r2SCAN+rVV10 gives lead gallium fluoride (PbGaF7) [P2_1/c, no. 14] a density ρ of 6.17 g/cm3, a decomposition energy (negative if stable) of 29 meV per atom and an atomisation energy per atom of 3.82 eV atom⁻¹.

r2SCAN+rVV10 gives ordered Cs1.5Na0.5Cd2Te3 [F222, no. 22] a density ρ of 5.12 g/cm3, a decomposition energy (negative if stable) of 26 meV per atom and an atomisation energy per atom of 2.60 eV atom⁻¹.